Simulation summary

Q: What does r²SCAN+rVV10 give for monoclinic (P21/c) HfO2 with Sr on 6.25% of the cation sites and compensating vacancies on 3.12% of the O sites (stress-free, one quasi-random Hf30Sr2O62 cell) (remark: not checked against measurements)?
A: The minimum pseudocubic lattice parameter is 5.129 Å, the median of the three pseudocubic lattice parameters is 5.187 Å and the longest pseudocubic axis is 5.307 Å.

Task: estimate the DFT (LDA) result for gadolinium-doped Hf0.5Zr0.5O2 in the polar Pca2_1 phase, Gd on 6.25% of cation sites with compensating V_O on 1.56% of O sites (+3% biaxial strain relative to the polar phase's (001) plane, lowest-energy orientation for this phase, one Hf15Zr15Gd2O63 SQS cell) (remark: not checked against measurements).
Answer: minimum pseudocubic lattice parameter 4.914 Å, median of the three pseudocubic lattice parameters 5.166 Å and longest pseudocubic axis 5.369 Å

Q: What does r²SCAN+rVV10 give for tetragonal (P42/nmc) ZrO2 with In on 6.25% of the cation sites and compensating vacancies on 1.56% of the O sites (clamped to the polar phase's (111) plane at -2% biaxial strain, in its own lowest orientation, one quasi-random Zr30In2O63 cell) (remark: not checked against measurements)?
A: The minimum pseudocubic lattice parameter is 5.079 Å, the median of the three pseudocubic lattice parameters is 5.084 Å and the longest pseudocubic axis is 5.204 Å.

Task: estimate the DFT (LDA) result for antipolar orthorhombic Pbca ZrO2 with cation fractions of 12.5% indium and 12.5% niobium (cell and ions relaxed to zero stress, single Zr24In4Nb4O64 SQS cell) (remark: not checked against measurements).
Answer: minimum pseudocubic lattice parameter 4.972 Å, median of the three pseudocubic lattice parameters 5.025 Å and longest pseudocubic axis 5.198 Å

Task: estimate the DFT (LDA) result for HfO2 (Pbcn, No. 60) with Sn substituting on 3.12% of the cation sites plus uncompensated vacancies on 1.56% of the O sublattice (cell and ions relaxed to zero stress, single Hf31SnO63 SQS cell) (remark: not checked against measurements).
Answer: minimum pseudocubic lattice parameter 4.886 Å, median of the three pseudocubic lattice parameters 5.144 Å and longest pseudocubic axis 5.633 Å

Task: estimate the r²SCAN+rVV10 result for P42/nmc-phase HfO2 with 12.5% Y and 6.25% Ce cation substitution, compensated by vacancies on 3.12% of the O sites (cell and ions relaxed to zero stress, single Hf26Y4Ce2O62 SQS cell) (remark: the tetragonal cell is distorted, and is tetragonal only on average).
Answer: minimum pseudocubic lattice parameter 5.118 Å, median of the three pseudocubic lattice parameters 5.119 Å and longest pseudocubic axis 5.174 Å

Task: estimate the DFT (LDA) result for polar orthorhombic (Pca21) Hf0.5Zr0.5O2 with Ce on 6.25% of the cation sites (clamped to the polar phase's (111) plane at -2% biaxial strain, in its own lowest orientation, one quasi-random Hf15Zr15Ce2O64 cell) (remark: not checked against measurements).
Answer: minimum pseudocubic lattice parameter 5.001 Å, median of the three pseudocubic lattice parameters 5.015 Å and longest pseudocubic axis 5.163 Å

Q: What does DFT-r2SCAN give for tetragonal (P42/nmc) HfO2 with Sr on 3.12% of the cation sites and compensating vacancies on 1.56% of the O sites (clamped to the polar phase's (111) plane at -3% biaxial strain, in its own lowest orientation, one quasi-random Hf31SrO63 cell) (remark: not checked against measurements; the tetragonal cell is distorted, and is tetragonal only on average)?
A: The minimum pseudocubic lattice parameter is 5.103 Å, the median of the three pseudocubic lattice parameters is 5.110 Å and the longest pseudocubic axis is 5.240 Å.

Task: estimate the r²SCAN+rVV10 result for P42/nmc-phase ZrO2 with 3.12% La and 3.12% Gd cation substitution, compensated by vacancies on 1.56% of the O sites (cell and ions relaxed to zero stress, single Zr30LaGdO63 SQS cell) (remark: not checked against measurements).
Answer: minimum pseudocubic lattice parameter 5.110 Å, median of the three pseudocubic lattice parameters 5.114 Å and longest pseudocubic axis 5.211 Å

Q: What does DFT-HSE06 give for tetragonal ZrO2 (P42/nmc) containing 12.5 at.% Ge (cation basis) aggregated on adjacent cation sites (relaxed lattice, Zr28Ge4O64 simulation cell) (remark: not checked against measurements)?
A: The minimum pseudocubic lattice parameter is 5.037 Å, the median of the three pseudocubic lattice parameters is 5.046 Å and the longest pseudocubic axis is 5.225 Å.

Q: What does r²SCAN+rVV10 give for polar orthorhombic (Pca21) ZrO2 with Ce on 6.25% of the cation sites (clamped to the polar phase's (111) plane at 0% biaxial strain, in its own lowest orientation, one quasi-random Zr30Ce2O64 cell) (remark: not checked against measurements)?
A: The minimum pseudocubic lattice parameter is 5.092 Å, the median of the three pseudocubic lattice parameters is 5.114 Å and the longest pseudocubic axis is 5.285 Å.

Task: estimate the DFT-PBEsol result for antipolar orthorhombic Pbca Hf0.5Zr0.5O2 with cation fractions of 6.25% calcium and 12.5% niobium (cell and ions relaxed to zero stress, single Hf13Zr13Nb4Ca2O64 SQS cell) (remark: not checked against measurements).
Answer: minimum pseudocubic lattice parameter 5.002 Å, median of the three pseudocubic lattice parameters 5.063 Å and longest pseudocubic axis 5.233 Å

Task: estimate the r²SCAN+rVV10 result for tetragonal (P42/nmc) Hf0.5Zr0.5O2 (clamped to the polar phase's (001) plane at 0% biaxial strain, in its own lowest orientation, one quasi-random Hf16Zr16O64 cell) (remark: not checked against measurements).
Answer: minimum pseudocubic lattice parameter 5.040 Å, median of the three pseudocubic lattice parameters 5.063 Å and longest pseudocubic axis 5.250 Å

Task: estimate the r²SCAN+rVV10 result for charge-compensated Al-doped HfO2, space group Pbcn (No. 60), 6.25% cation-site doping, 1.56% of O sites vacant (+2% biaxial strain relative to the polar phase's (111) plane, lowest-energy orientation for this phase, one Hf30Al2O63 SQS cell) (remark: not checked against measurements).
Answer: minimum pseudocubic lattice parameter 4.979 Å, median of the three pseudocubic lattice parameters 5.145 Å and longest pseudocubic axis 5.520 Å

Task: estimate the DFT-PBEsol result for the non-polar Pbcn phase of HfO2 with 6.25% of the cations replaced by Ce (-2% biaxial strain relative to the polar phase's (001) plane, lowest-energy orientation for this phase, one Hf30Ce2O64 SQS cell) (remark: not checked against measurements).
Answer: minimum pseudocubic lattice parameter 4.944 Å, median of the three pseudocubic lattice parameters 5.142 Å and longest pseudocubic axis 5.728 Å

Q: What does DFT-r2SCAN give for monoclinic (P21/c) HfO2 with Lu on 3.12% of the cation sites and Ta on 3.12% of the cation sites (stress-free, one quasi-random Hf30LuTaO64 cell) (remark: not checked against measurements)?
A: The minimum pseudocubic lattice parameter is 5.116 Å, the median of the three pseudocubic lattice parameters is 5.183 Å and the longest pseudocubic axis is 5.296 Å.